First-principles data

* RhCu5Zn6 (space group Cmmm, no. 65): r2SCAN meta-GGA unscreened plasma energy of free electrons 6.34 eV, least unscreened plasma energy over polarisations 5.75 eV, lowest plasmon 13.23 eV, plasmonic quality −ε1/ε2 at 633 nm 1.4, sunlight absorbed by an opaque piece 25 %, daylight through a 10 nm film 39 %
* SrMg2Au4Al (space group R-3m, no. 166): r2SCAN meta-GGA unscreened plasma energy of free electrons 5.11 eV, least unscreened plasma energy over polarisations 3.86 eV, plasmonic quality −ε1/ε2 at 633 nm 0.31, sunlight absorbed by an opaque piece 31 %, daylight through a 10 nm film 20 %, width of hyperbolic range 0.00 eV
* SrMg2Ga (space group Cmcm, no. 63): r2SCAN meta-GGA unscreened plasma energy of free electrons 3.64 eV, least unscreened plasma energy over polarisations 3.30 eV, lowest plasmon 10.86 eV, plasmonic quality −ε1/ε2 at 633 nm 0.23, sunlight absorbed by an opaque piece 38 %, daylight through a 10 nm film 18 %
* La2AlSb4 (space group P-4m2, no. 115): r²SCAN+rVV10 unscreened plasma energy of free electrons 4.05 eV, least unscreened plasma energy over polarisations 1.26 eV, lowest plasmon 14.24 eV, sunlight absorbed by an opaque piece 52 %, daylight through a 10 nm film 30 %, width of hyperbolic range 0.24 eV
* Mg5RhIr2 (space group Pbam, no. 55): r2SCAN meta-GGA unscreened plasma energy of free electrons 3.21 eV, least unscreened plasma energy over polarisations 2.54 eV, lowest plasmon 15.42 eV, plasmonic quality −ε1/ε2 at 633 nm 0.38, sunlight absorbed by an opaque piece 37 %, daylight through a 10 nm film 27 %
* Y2Al3Sn (space group Pmm2, no. 25): r2SCAN meta-GGA unscreened plasma energy of free electrons 3.81 eV, least unscreened plasma energy over polarisations 3.14 eV, lowest plasmon 13.91 eV, plasmonic quality −ε1/ε2 at 633 nm 0.03, sunlight absorbed by an opaque piece 46 %, daylight through a 10 nm film 21 %
* LaPdGa11 (space group C2/m, no. 12): r2SCAN meta-GGA unscreened plasma energy of free electrons 5.65 eV, least unscreened plasma energy over polarisations 5.06 eV, lowest plasmon 13.46 eV, plasmonic quality −ε1/ε2 at 633 nm 0.84, sunlight absorbed by an opaque piece 22 %, daylight through a 10 nm film 11 %
* SrPd5Si2 (space group Immm, no. 71): r2SCAN meta-GGA unscreened plasma energy of free electrons 4.25 eV, least unscreened plasma energy over polarisations 3.22 eV, lowest plasmon 14.42 eV, plasmonic quality −ε1/ε2 at 633 nm 0.26, sunlight absorbed by an opaque piece 39 %, daylight through a 10 nm film 28 %
* TbReB4 (space group Pbam, no. 55): r2SCAN meta-GGA unscreened plasma energy of free electrons 2.54 eV, least unscreened plasma energy over polarisations 2.02 eV, lowest plasmon 21.31 eV, sunlight absorbed by an opaque piece 53 %, daylight through a 10 nm film 28 %, width of hyperbolic range 0.00 eV
* Ti12Nb6Ir (space group R-3, no. 148): r2SCAN meta-GGA unscreened plasma energy of free electrons 1.77 eV, least unscreened plasma energy over polarisations 1.52 eV, lowest plasmon 19.40 eV, plasmonic quality −ε1/ε2 at 633 nm 0.19, sunlight absorbed by an opaque piece 35 %, daylight through a 10 nm film 15 %
* CaMg2 (space group Fd-3m): r2SCAN meta-GGA unscreened plasma energy of free electrons 5.25 eV, lowest plasmon 9.99 eV, plasmonic quality −ε1/ε2 at 633 nm 3.2, sunlight absorbed by an opaque piece 19 %, daylight through a 10 nm film 53 %, mean interband ε2 from 800 to 2500 nm 37
* LaZrPd4Al2 (space group P-6m2, no. 187): r2SCAN meta-GGA unscreened plasma energy of free electrons 4.17 eV, least unscreened plasma energy over polarisations 2.50 eV, lowest plasmon 12.77 eV, sunlight absorbed by an opaque piece 43 %, daylight through a 10 nm film 36 %, width of hyperbolic range 0.00 eV
* Sc3AgN (space group P4/mbm, no. 127): r2SCAN meta-GGA unscreened plasma energy of free electrons 1.72 eV, least unscreened plasma energy over polarisations 1.62 eV, lowest plasmon 12.17 eV, sunlight absorbed by an opaque piece 55 %, daylight through a 10 nm film 32 %, width of hyperbolic range 0.00 eV
* MgIr5Al4 (space group P4/mmm, no. 123): r2SCAN meta-GGA unscreened plasma energy of free electrons 5.19 eV, least unscreened plasma energy over polarisations 4.84 eV, lowest plasmon 23.92 eV, sunlight absorbed by an opaque piece 46 %, daylight through a 10 nm film 31 %, width of hyperbolic range 0.00 eV
* SnP (space group I4mm): r2SCAN meta-GGA unscreened plasma energy of free electrons 7.39 eV, least unscreened plasma energy over polarisations 2.86 eV, lowest plasmon 1.72 eV, interband onset 1.50 eV, width of clear window above plasmon 0.00 eV, sunlight absorbed by an opaque piece 39 %
* BaPt2Ge2 (space group I4/mmm, no. 139): r2SCAN meta-GGA unscreened plasma energy of free electrons 5.31 eV, least unscreened plasma energy over polarisations 2.93 eV, lowest plasmon 12.20 eV, plasmonic quality −ε1/ε2 at 633 nm 0.62, sunlight absorbed by an opaque piece 37 %, daylight through a 10 nm film 37 %
* ScHf4P5 (space group R-3m): r2SCAN meta-GGA unscreened plasma energy of free electrons 5.02 eV, least unscreened plasma energy over polarisations 4.09 eV, lowest plasmon 19.28 eV, sunlight absorbed by an opaque piece 43 %, daylight through a 10 nm film 45 %, width of hyperbolic range 0.00 eV
* Ti4CuAg (space group P4/mmm, no. 123): r2SCAN meta-GGA unscreened plasma energy of free electrons 3.02 eV, least unscreened plasma energy over polarisations 2.68 eV, lowest plasmon 12.35 eV, plasmonic quality −ε1/ε2 at 633 nm 0.05, sunlight absorbed by an opaque piece 40 %, daylight through a 10 nm film 16 %
* CaAgSn (space group P-6m2): r2SCAN meta-GGA unscreened plasma energy of free electrons 4.73 eV, least unscreened plasma energy over polarisations 3.14 eV, lowest plasmon 1.96 eV, interband onset 1.15 eV, width of clear window above plasmon 0.00 eV, sunlight absorbed by an opaque piece 45 %
* Pd6CuAg2 (space group C2/m, no. 12): r2SCAN meta-GGA unscreened plasma energy of free electrons 4.06 eV, least unscreened plasma energy over polarisations 3.37 eV, plasmonic quality −ε1/ε2 at 633 nm 0.56, sunlight absorbed by an opaque piece 33 %, daylight through a 10 nm film 25 %, width of hyperbolic range 0.00 eV
* Sc4SbPTe2 (space group P2/m, no. 10): r2SCAN meta-GGA unscreened plasma energy of free electrons 3.22 eV, least unscreened plasma energy over polarisations 2.62 eV, lowest plasmon 16.58 eV, sunlight absorbed by an opaque piece 61 %, daylight through a 10 nm film 44 %, width of hyperbolic range 0.11 eV
* Y6PSe2S3 (space group C2/m, no. 12): r2SCAN meta-GGA unscreened plasma energy of free electrons 3.97 eV, least unscreened plasma energy over polarisations 3.68 eV, lowest plasmon 2.49 eV, width of clear window above plasmon 0.00 eV, plasmonic quality −ε1/ε2 at 633 nm 1.9, sunlight absorbed by an opaque piece 36 %
* Sc3Rh4P4 (space group Immm, no. 71): r2SCAN meta-GGA unscreened plasma energy of free electrons 3.08 eV, least unscreened plasma energy over polarisations 1.96 eV, lowest plasmon 19.65 eV, sunlight absorbed by an opaque piece 51 %, daylight through a 10 nm film 22 %, width of hyperbolic range 0.00 eV
* TiTa5C6 (space group C2/m, no. 12): r2SCAN meta-GGA unscreened plasma energy of free electrons 7.20 eV, least unscreened plasma energy over polarisations 6.99 eV, lowest plasmon 23.97 eV, plasmonic quality −ε1/ε2 at 633 nm 0.63, sunlight absorbed by an opaque piece 36 %, daylight through a 10 nm film 49 %